{"compound": "Ba3ZrTi2O9", "space_group": "Cmm2", "system": "N substituting for O (next to 2 Ti), 1 in 18", "method": "SevenNet-l3i5 (machine-learned potential)", "substitution energy [eV]": 4.98}
{"compound": "ordered Ge0.25Si0.75O2", "space_group": "P-4, tetragonal", "system": "Sb dopant on a Si site (site 2 of 2), substituted fraction x = 1/6", "method": "r²SCAN", "net spin magnetization integrated over the cell [μ_B]": 1, "largest local spin magnetic moment μ_spin [μ_B]": 0.220}
{"compound": "ReSTe", "space_group": "F-43m", "system": "(110) surface, 8.8 Å film", "method": "LAK", "remark": "doubtful: it includes the strain energy of another functional's geometry", "surface energy σ [J m⁻²]": 1.01}
{"compound": "V5S4", "space_group": "I4/m, tetragonal", "system": "Te dopant on a S site, substituted fraction x = 1/12", "method": "GGA-PBEsol", "density of electronic states g(E) within roughly 0.4 eV on either side of the Fermi level [states/eV per atom]": 0.642}
{"compound": "BN (boron nitride)", "system": "Sn dopant on a B site in a sheet, +1.6% in-plane biaxial strain, 1 in 16 substituted", "method": "GGA-PBEsol", "remark": "doubtful", "ionization potential [eV]": 5.33}
{"compound": "TaW2CN2", "space_group": "Amm2", "method": "GGA-PBE", "a-axis lattice constant [Å]": 2.858, "lattice parameter b [Å]": 8.783, "c-axis length [Å]": 5.076, "crystallographic density D_x [g/cm³]": 15.34, "mean nearest-neighbor separation [Å]": 2.207, "smallest interatomic separation [Å]": 2.198}
{"compound": "In5GaAs2N4", "space_group": "Cm", "method": "MACE-MPA-0 (machine-learned potential)", "polycrystalline longitudinal sound velocity [km/s]": 4.627, "transverse sound velocity v_t of the polycrystalline aggregate [km/s]": 2.262, "Debye temperature from elastic constants [K]": 284.6}
{"compound": "Mg2Cd2Zn2S5O", "space_group": "Cm, monoclinic", "method": "PBE+D3(BJ)", "computed VBM–CBM gap [eV]": 1.36}
{"compound": "NaLaHfSnO6", "space_group": "I-4, tetragonal", "method": "LDA", "electron effective mass m* [m_0]": 0.64}
{"compound": "ordered W0.5Mo0.5N", "space_group": "P3m1, trigonal", "system": "neutral Mo antisite on the W site (site 1 of 2), biaxially strained by -2% in the (0001) plane, supercell of 32 atoms, pure-element chemical potentials", "method": "GGA-PBE", "formation enthalpy [eV]": -0.35}
{"compound": "Cd2ZnS3", "space_group": "C2, monoclinic", "system": "(100)-oriented surface, 18.0 Å thick", "method": "Stillinger-Weber (force field)", "surface energy σ [J m⁻²]": 1.00}
{"compound": "In2AlGaO6", "space_group": "R3, rhombohedral", "method": "GGA-PBEsol", "polycrystalline longitudinal sound velocity [km/s]": 6.682, "transverse sound velocity v_t of the polycrystalline aggregate [km/s]": 3.627, "Debye temperature from elastic constants [K]": 547.6}
{"compound": "ordered Hf0.75Zr0.25C", "space_group": "Pmmm, orthorhombic", "system": "neutral Hf antisite on the Zr site, relative to the pure elements, supercell of 32 atoms", "method": "PET-OMAD-S (machine-learned potential)", "formation enthalpy [eV]": -0.17}
{"compound": "Ti5Te4", "space_group": "I4/m, tetragonal", "system": "(001)-oriented surface, 7.4 Å thick", "method": "GGA-PBE", "computed VBM–CBM gap [eV]": 0.00}
{"compound": "β-TiCl3", "space_group": "P63/mcm", "system": "neutral Ti vacancy, 24-atom cell, Ti-rich", "method": "r²SCAN+rVV10", "remark": "doubtful: it includes the strain energy of another functional's geometry", "formation enthalpy [eV]": 3.01}
{"compound": "Ti2NbAlC2", "space_group": "P3m1, trigonal", "system": "Mo dopant on a Nb site (6-fold site), substituted fraction x = 1/8", "method": "GGA-PBE", "a-axis lattice constant [Å]": 3.104, "c-axis length [Å]": 18.68, "average distance from the dopant site to its 6 nearest neighbors [Å]": 2.229, "atomic volume change ΔΩ/Ω_0 [%]": -0.445}